At the mTASK level, WPd8 [I4/mmm] shows a density of states within about 0.2 eV of the Fermi energy of 0.639 states/eV per atom.